DFT results

VRuPd2 (space group P4/mmm, #123) by PBEsol => elastic constant C13 184.9 GPa, elastic constant C33 383.7 GPa, elastic constant C44 163.9 GPa, Poisson's ratio (Hill) 0.284, aggregate compressional wave velocity V_P 6.182 km s⁻¹, S-wave velocity of the polycrystalline material 3.396 km s⁻¹
orthorhombic Cu2CdGeS4 by PBEsol => CBM effective mass 0.10 m₀
MgIn2SnN4 (space group I-42m) by PBEsol => lowest ω_opt(Γ) (< 0 if imaginary) 132.3 cm-1
Ga4AlAs5 (space group I-4), +0.5% biaxial strain in the (001) plane by r2SCAN => perpendicular strain ε_⊥ along the (001) normal -0.437 %
PbTaNO2 (space group Imma, #74) by SevenNet-0 (machine-learned potential) => Hill-averaged shear modulus G_H 86.37 GPa, modulus of elasticity (Hill average) 224.2 GPa, Poisson's ratio (Hill) 0.298, aggregate compressional wave velocity V_P 5.336 km s⁻¹, S-wave velocity of the polycrystalline material 2.864 km s⁻¹, elastic Debye temperature θ_D 398.0 K
FeCo3Ni3 (space group R3m, #160) by r2SCAN => N(E) within ~0.2 eV of E_F 0.988 states/eV per atom, electron spin polarization in an energy window around E_F -73.69 %, maximum spin magnetic moment on a single atom 2.744 μ_B
InGa6P7 (space group R3, #146) by HSE06 => volume per atom 21.1 A^3/atom
Ba2Zn2Se3S (space group P1, #1) by PBEsol => ΔE_f -1.28 eV/atom
CrTi2HfN4 (space group Cmmm, #65), +0.5% [010] uniaxial strain by PBEsol => N(E) within ~0.2 eV of E_F 0.403 states/eV per atom, electron spin polarization in an energy window around E_F -15.94 %, maximum spin magnetic moment on a single atom 1.469 μ_B, strain energy E_s 0.401 meV/atom, axial stress under uniaxial loading (tensile positive) 2.761 GPa
Ga5BP4Sb2 (space group Pmm2) by PBEsol => ΔE_f -0.12 eV/atom
Mo2FeB2 (space group P4/mbm, #127), (110)-plane biaxial strain: +1.6% by WC => net spin moment 0.37 μB per atom
Cs2KSnOF5 (space group I4mm, #107), -1.6% [110] uniaxial strain by CHGNet 0.3.0+D3(BJ) (machine-learned potential) => strain energy E_s 1.007 meV/atom, axial stress under uniaxial loading (tensile positive) -1.018 GPa